We ran vdW-DF-C09 on a (001)-oriented surface of marrite (AgPbAsS₃) (3.6 Å film) and found that its ionization potential is 5.02 eV. When a (001)-oriented surface of strontium tellurate (C2/c, monoclinic) (8.2 Å film) is calculated with r²SCAN, the ionization potential is 5.97 eV. We ran r²SCAN on a (010)-cut slab of magnesium telluride (about 14 Å thick, with S for the outermost Te) and found that its ionization potential is 5.65 eV. We ran HISS on a (010)-oriented surface of K₂Li₂ThS₄ (C2/m, monoclinic) (8.2 Å film) and found that its ionization potential is 5.25 eV. When a (112̄0)-oriented surface of Cs₂K₂HgSb₂ (R3̄m, rhombohedral) (6.1 Å film) is calculated with HISS, the ionization potential is 2.70 eV. We ran HSE on a (100)-oriented surface of GdCuOSe (P4/nmm, tetragonal) (7.8 Å film) and found that its ionization potential is 4.16 eV. When a (010)-oriented surface of CsAsH₂ (Cm, monoclinic) (14.8 Å film) is calculated with HSE, the ionization potential is 3.86 eV. We ran SG4 on a 2D sheet of ruthenium diselenide (C2/m, monoclinic) (2 layers) and found that its ionization potential is 4.67 eV. When a (112̄0)-oriented surface of Y₃C₂ (P3̄m1, trigonal) (7.2 Å film) is calculated with r²SCAN, the ionization potential is 2.37 eV. We ran GGA-PBEsol on the (11-20) surface of CdIn4As4Se (R3m) (4.3 Å film) and found that its ionization potential is 5.17 eV. When a (100)-oriented surface of ZrTi₂GeO₈ (Cmm2, orthorhombic) (9.7 Å film) is calculated with HISS, the ionization potential is 9.22 eV. We ran vdW-DF-C09 on a (010)-oriented surface of Cs₂NiPo₂ (Immm, orthorhombic) (8.4 Å film) and found that its ionization potential is 2.73 eV.